Simulation summary

[PBEsol] CoPt2Ni4 (R3m): mean density of states in a window of roughly ±0.2 eV centred on EF = 1.410 states/eV per atom, spin polarisation near the Fermi level = -72.38 %, maximum local spin moment = 1.834 Bohr magnetons
[HSE06] intermetallic Ir7In (Fm-3m), V_{Ir}^{0} center (next to 12 Ir), in the iridium-rich limit, using a cell of 32 atoms (remark: doubtful: it includes the strain energy of another functional's geometry): formation energy E_f = 3.3 eV